Task: estimate the RPBE//rev-vdW-DF2 result for the reaction acac* → CH3C(O)CHC(CH2)O* + H* on Si-terminated NiSi2(111) (acac: acetylacetonate).
Answer: E$_{TS}$ − E$_{IS}$, with the adsorbed reactant as initial state 0.72 eV

Task: estimate the optB88-vdW//rev-vdW-DF2 result for the reaction Ti(NH)I* → Ti(HI)N* on N/Ti-terminated TiN(100) (remark: the same calculation in rev-vdW-DF2 missed its lab check).
Answer: E$_{TS}$ − E$_{IS}$, with the adsorbed reactant as initial state 3.06 eV

Q: What does optB88-vdW//rev-vdW-DF2 give for the elementary step SiH(CH$_{3}$)$_{3}$* + * → Si(CH$_{3}$)$_{3}$* + H* on Ir(111) (remark: the same calculation in rev-vdW-DF2 missed its lab check; the path may rise further; it probably has a faster way to split; only an estimate, as no saddle converged)?
A: The E$_{TS}$ − E$_{IS}$, with the adsorbed reactant as initial state is 0.17 eV and the transition-state energy relative to the gas-phase reactant is -0.37 eV.

Q: What does r²SCAN+rVV10//rev-vdW-DF2 give for MoCl$_{5}$* dissociation to MoCl$_{4}$* + Cl* on CH$_{3}$/Mo(110) with 7.1 CH$_{3}$ species/nm² (1.12 nm² cell) (remark: the same calculation in rev-vdW-DF2 missed its lab check on clean surfaces' barriers; the layer rearranges into a higher form than its reference, and a lower one may exist)?
A: The E$_{TS}$ − E$_{IS}$, with the adsorbed reactant as initial state is 0.45 eV and the transition-state energy relative to the gas-phase reactant is -1.99 eV.

Task: estimate the rev-vdW-DF2 result for the elementary step CHCHCHCH* + * → CHCHCHC* + H* on Ru(0001) (remark: this method missed its lab check).
Answer: E$_{TS}$ − E$_{IS}$, with the adsorbed reactant as initial state 0.24 eV

Q: What does RPBE//rev-vdW-DF2 give for the elementary step H$_{2}$O$_{2}$* + * → OOH* + H* on Rh(111) (remark: only an estimate, as no saddle converged; further bonds break past the saddle)?
A: The E$_{TS}$ − E$_{IS}$, with the adsorbed reactant as initial state is 0.68 eV and the transition-state energy relative to the gas-phase reactant is 0.60 eV.

Q: What does rev-vdW-DF2 give for *CCHN → *CHC + *N on the Al/Ni-terminated NiAl(110) facet (remark: this method missed its lab check)?
A: The E$_{TS}$ − E$_{IS}$, with the adsorbed reactant as initial state is 1.32 eV.

Q: What does rev-vdW-DF2 give for the surface reaction C$_{2}$H$_{4}$(ad) → 2 CH$_{2}$(ad) on the Si-terminated (011) face of PtSi (lattice constants b < a < c) (remark: this method missed its lab check)?
A: The E$_{TS}$ − E$_{IS}$, with the adsorbed reactant as initial state is 2.30 eV and the transition-state energy relative to the gas-phase reactant is 0.50 eV.

Q: What does rev-vdW-DF2 give for the reaction Pt(MeCp)(CH3)3* → Pt(MeCp)(CH2)(CH3)2* + H* on Pt(111) (remark: this method missed its lab check)?
A: The E$_{TS}$ − E$_{IS}$, with the adsorbed reactant as initial state is 0.91 eV and the transition-state energy relative to the gas-phase reactant is -0.55 eV.

Task: estimate the rev-vdW-DF2 result for the reaction PO* → O* + P* on Si-terminated CoSi2(111) (remark: this method missed its lab check).
Answer: E$_{TS}$ − E$_{IS}$, with the adsorbed reactant as initial state 0.86 eV

Task: estimate the RPBE//rev-vdW-DF2 result for *AlBrCl → *AlBr + *Cl on Al$_{3}$Ti(110) (Al-terminated).
Answer: E$_{TS}$ − E$_{IS}$, with the adsorbed reactant as initial state 0.35 eV

Q: What does rev-vdW-DF2 give for the reaction SiBr4* → SiBr3* + Br* on Si-terminated ZrSi2(021) (axes c < a < b) (remark: this method missed its lab check)?
A: The E$_{TS}$ − E$_{IS}$, with the adsorbed reactant as initial state is 0.08 eV and the transition-state energy relative to the gas-phase reactant is -0.42 eV.

Q: What does optB88-vdW//rev-vdW-DF2 give for the elementary step CH$_{2}$C(N)CHO* + * → CH$_{2}$C(N)CO* + H* on Cu(111) (remark: the same calculation in rev-vdW-DF2 missed its lab check)?
A: The E$_{TS}$ − E$_{IS}$, with the adsorbed reactant as initial state is 1.39 eV.

Task: estimate the r²SCAN+rVV10//rev-vdW-DF2 result for dissociation of adsorbed WOF$_{2}$ into WF$_{2}$* and O* on Si-terminated t-WSi$_{2}$(112) (tetragonal) (remark: the same calculation in rev-vdW-DF2 missed its lab check).
Answer: E$_{TS}$ − E$_{IS}$, with the adsorbed reactant as initial state 1.05 eV and transition-state energy relative to the gas-phase reactant -2.83 eV

Q: What does RPBE//rev-vdW-DF2 give for scission of surface-bound CHCCHCHCCH into surface-bound CHCCHCHC and CH on W(110)?
A: The E$_{TS}$ − E$_{IS}$, with the adsorbed reactant as initial state is 1.13 eV and the transition-state energy relative to the gas-phase reactant is -5.92 eV.

Q: What does RPBE//rev-vdW-DF2 give for the reaction SiCl$_{3}$(a) → SiCl$_{2}$(a) + Cl(a) on δ-Ni$_{2}$Si(100), Ni termination, b < a < c axis convention?
A: The E$_{TS}$ − E$_{IS}$, with the adsorbed reactant as initial state is 0.39 eV.

Q: What does RPBE//rev-vdW-DF2 give for Al(C$_{2}$H$_{5}$)$_{3}$* → Al(C$_{2}$H$_{5}$)$_{2}$* + C$_{2}$H$_{5}$* on C$_{2}$H$_{5}$-precovered, Al-terminated θ-CuAl$_{2}$(001) (6.2 C$_{2}$H$_{5}$/nm²) (1.46 nm² cell) (remark: the surface itself rearranges; the layer rearranges into a higher form than its reference, and a lower one may exist; the reactant is unbound in this method, so this means little)?
A: The E$_{TS}$ − E$_{IS}$, with the adsorbed reactant as initial state is 4.46 eV.

Q: What does optB88-vdW//rev-vdW-DF2 give for the reaction cyclo[CH(SiI)CHCHCHCH]* → cyclo[CH(Si)CHCHCHCH]* + I* on Si-terminated tetragonal MoSi2(112) (remark: the same calculation in rev-vdW-DF2 missed its lab check; close to its periodic image, so may depend on the cell's size; the saddle is mainly another motion than the bond's breaking)?
A: The E$_{TS}$ − E$_{IS}$, with the adsorbed reactant as initial state is 0.59 eV.

Q: What does r²SCAN+rVV10//rev-vdW-DF2 give for the reaction Al(CH3CH(CH2)CH3)(CH3CH(CH3)O)* → Al(CH3CH(CH2)CH3)* + CH3CH(CH3)O* on Al-terminated γ-TiAl(110) (remark: the same calculation in rev-vdW-DF2 missed its lab check; the slab's lower magnetic state isn't used)?
A: The E$_{TS}$ − E$_{IS}$, with the adsorbed reactant as initial state is 0.69 eV.

Task: estimate the rev-vdW-DF2 result for the reaction cyclo[CCCHCHCH]* → CCHCHCHC* on Si-terminated Mo3Si(110) (remark: this method missed its lab check).
Answer: E$_{TS}$ − E$_{IS}$, with the adsorbed reactant as initial state 1.06 eV

Task: estimate the optB88-vdW//rev-vdW-DF2 result for Cl transfer from adsorbed SiClF$_{2}$ to the Ni/Si-terminated NiSi(010) surface (unit cell with b < a < c) to give SiF$_{2}$* and Cl* (remark: the same calculation in rev-vdW-DF2 missed its lab check).
Answer: E$_{TS}$ − E$_{IS}$, with the adsorbed reactant as initial state 0.16 eV

Q: What does r²SCAN+rVV10//rev-vdW-DF2 give for CH$_{2}$CCHCCH* dissociation to CH$_{2}$CCH* + CHC* on RuAl(100)-Al (remark: the same calculation in rev-vdW-DF2 missed its lab check)?
A: The E$_{TS}$ − E$_{IS}$, with the adsorbed reactant as initial state is 1.47 eV and the transition-state energy relative to the gas-phase reactant is -1.79 eV.

Q: What does rev-vdW-DF2 give for the reaction Mo(HF)(NH)F3* → Mo(NH)F3* + HF* on Mo/N-terminated β-Mo2N(001) (remark: this method missed its lab check)?
A: The E$_{TS}$ − E$_{IS}$, with the adsorbed reactant as initial state is 0.10 eV.

Q: What does r²SCAN+rVV10//rev-vdW-DF2 give for chlorine transfer from adsorbed Al(N(CH$_{3}$)$_{2}$)Cl to the Al/Sc-terminated Al$_{3}$Sc(111) surface leaving adsorbed Al(N(CH$_{3}$)$_{2}$) (remark: the same calculation in rev-vdW-DF2 missed its lab check)?
A: The E$_{TS}$ − E$_{IS}$, with the adsorbed reactant as initial state is 0.49 eV.

Task: estimate the r²SCAN+rVV10//rev-vdW-DF2 result for Al–CH$_{3}$CH(CH$_{2}$)CH$_{3}$ bond cleavage in Al(CH$_{3}$CH(CH$_{2}$)CH$_{3}$)* to give Al* + CH$_{3}$CH(CH$_{2}$)CH$_{3}$* on the Al-terminated (110) surface of Al$_{3}$Ta (remark: the same calculation in rev-vdW-DF2 missed its lab check).
Answer: E$_{TS}$ − E$_{IS}$, with the adsorbed reactant as initial state 0.70 eV

Q: What does rev-vdW-DF2 give for the reaction CNH* → NH* + C* on Ru/Si-terminated CsCl-type RuSi(110) (remark: this method missed its lab check)?
A: The E$_{TS}$ − E$_{IS}$, with the adsorbed reactant as initial state is 1.90 eV.